Calculated properties

## CrRu2Zn (P4/mmm, tetragonal)
r2SCAN results
closest Cr–Ru contact distance: 2.54 angstrom
closest Ru–Zn contact distance: 2.61 angstrom

## C4H6Cl4N2Te (P-1, triclinic)
r²SCAN+rVV10 results
closest C–H contact distance: 1.09 angstrom
closest C–N contact distance: 1.15 angstrom
closest Te–Cl contact distance: 2.35 angstrom

## CeNi5Sn (P6_3/mmc, hexagonal)
r2SCAN results
shortest Ni–Ni distance: 2.42 angstrom
closest Ni–Sn contact distance: 2.56 angstrom
closest Ce–Ni contact distance: 2.80 angstrom

## LaCu2Zn (P6_3/mmc, hexagonal)
r2SCAN results
closest Cu–Zn contact distance: 2.52 angstrom
closest La–Cu contact distance: 2.88 angstrom

## CmZnPO (R-3m)
r2SCAN results
shortest Cm–O bond length: 2.34 angstrom
closest Zn–P contact distance: 2.39 angstrom

## SrAu2Sn2 (C2/m, monoclinic)
r2SCAN results
closest Au–Sn contact distance: 2.76 angstrom
closest Sr–Au contact distance: 3.46 angstrom

## ZrCuSi (Pnma, orthorhombic)
r2SCAN results
closest Cu–Si contact distance: 2.36 angstrom
closest Zr–Si contact distance: 2.78 angstrom

## Sr2ZnNbO6 (C2/m)
r2SCAN results
closest Nb–O contact distance: 1.97 angstrom
closest Zn–O contact distance: 2.03 angstrom
closest Sr–O contact distance: 2.56 angstrom

## V9GaGe2 (Pmmm, orthorhombic)
r2SCAN results
shortest V–V distance: 2.34 angstrom
closest V–Ge contact distance: 2.64 angstrom
closest V–Ga contact distance: 2.65 angstrom

## CaNi4Ga (Cmmm, orthorhombic)
r2SCAN results
shortest Ni–Ni distance: 2.42 angstrom
closest Ni–Ga contact distance: 2.46 angstrom
closest Ca–Ni contact distance: 2.80 angstrom

## Mn5SnBr12 (C2/m)
r²SCAN+U+rVV10 results
closest Mn–Br contact distance: 2.70 angstrom
closest Sn–Br contact distance: 2.94 angstrom

## Nb2Fe3Ir (R-3m, rhombohedral)
r2SCAN results
shortest Fe–Fe distance: 2.44 angstrom
closest Fe–Ir contact distance: 2.52 angstrom
closest Nb–Ir contact distance: 2.86 angstrom

## CsMnIn2Br5 (I4/mcm, tetragonal)
r²SCAN+U+rVV10 results
closest Mn–Br contact distance: 2.51 angstrom
closest In–Br contact distance: 3.24 angstrom
closest Cs–Br contact distance: 3.66 angstrom

## C18H14N2O (C2/c, monoclinic)
r²SCAN+rVV10 results
closest C–H contact distance: 1.08 angstrom
closest C–N contact distance: 1.29 angstrom
closest C–O contact distance: 1.36 angstrom

## Rb2Ba3Cu2Sb2S10 (C2/m, monoclinic)
r²SCAN+rVV10 results
shortest S–S distance: 2.15 angstrom
closest Cu–S contact distance: 2.25 angstrom
closest Sb–S contact distance: 2.43 angstrom
closest Ba–S contact distance: 3.18 angstrom
closest Rb–S contact distance: 3.39 angstrom

## Rb2CrNpSe4 (P2/m, monoclinic)
r²SCAN+rVV10 results
closest Cr–Se contact distance: 2.66 angstrom
closest Np–Se contact distance: 2.88 angstrom
closest Rb–Se contact distance: 3.31 angstrom

## Cu3ZnMn4O12 (Im-3, cubic)
r²SCAN+U results
closest Mn–O contact distance: 1.89 angstrom
closest Cu–O contact distance: 1.92 angstrom
closest Zn–O contact distance: 2.50 angstrom

## Mn2AsPO7 (Cm, monoclinic)
r²SCAN+U results
closest P–O contact distance: 1.53 angstrom
closest As–O contact distance: 1.67 angstrom
closest Mn–O contact distance: 2.10 angstrom

## Cd3ZnBr8 (R-3m, rhombohedral)
r²SCAN+rVV10 results
closest Zn–Br contact distance: 2.65 angstrom
closest Cd–Br contact distance: 2.76 angstrom

## BaNiBi2 (Cmcm, orthorhombic)
r²SCAN+rVV10 results
closest Ni–Bi contact distance: 2.59 angstrom
closest Ba–Bi contact distance: 3.62 angstrom

## NiRh2Al3 (P4/mmm, tetragonal)
r2SCAN results
closest Ni–Al contact distance: 2.50 angstrom
closest Rh–Al contact distance: 2.57 angstrom

## BaGa2I6 (R3, rhombohedral)
r²SCAN+rVV10 results
shortest Ga–Ga distance: 2.41 angstrom
closest Ga–I contact distance: 2.61 angstrom
closest Ba–I contact distance: 3.46 angstrom

## Ba2PdBi3 (Pmm2)
r²SCAN+rVV10 results
closest Pd–Bi contact distance: 2.70 angstrom
shortest Bi–Bi distance: 3.11 angstrom
closest Ba–Bi contact distance: 3.56 angstrom
closest Ba–Pd contact distance: 3.57 angstrom

## CePu3Br8 (C2/m, monoclinic)
r²SCAN+rVV10 results
closest Pu–Br contact distance: 2.96 angstrom
closest Ce–Br contact distance: 3.00 angstrom

## CaYbAgSi3 (Fmmm, orthorhombic)
r2SCAN results
shortest Si–Si distance: 2.31 angstrom
closest Ag–Si contact distance: 2.45 angstrom
closest Yb–Si contact distance: 3.09 angstrom
closest Ca–Ag contact distance: 3.17 angstrom

## ScMn6In6 (Immm, orthorhombic)
r2SCAN results
shortest Mn–Mn distance: 2.77 angstrom
closest Mn–In contact distance: 2.80 angstrom
closest Sc–In contact distance: 3.05 angstrom

## NiScIO6 (P-31c, trigonal)
r2SCAN results
closest I–O contact distance: 1.89 angstrom
closest Sc–O contact distance: 2.10 angstrom
closest Ni–O contact distance: 2.14 angstrom

## V5Ru4Ir (P4/mmm, tetragonal)
r2SCAN results
closest V–Ru contact distance: 2.53 angstrom
closest V–Ir contact distance: 2.68 angstrom

## ZrCo6Ga6 (Immm, orthorhombic)
r2SCAN results
shortest Co–Co distance: 2.45 angstrom
closest Co–Ga contact distance: 2.48 angstrom
closest Zr–Ga contact distance: 2.83 angstrom

## Ag3MoBr8 (C222, orthorhombic)
r²SCAN+U+rVV10 results
closest Ag–Br contact distance: 2.60 angstrom
closest Mo–Br contact distance: 2.62 angstrom

## Sr2Fe4CP3 (Amm2, orthorhombic)
r2SCAN results
closest Fe–C contact distance: 1.95 angstrom
closest Fe–P contact distance: 2.25 angstrom
closest Sr–P contact distance: 3.11 angstrom

## Li2CaGeSe4 (I-42m, tetragonal)
r2SCAN results
closest Ge–Se contact distance: 2.35 angstrom
closest Li–Se contact distance: 2.55 angstrom
closest Ca–Se contact distance: 3.21 angstrom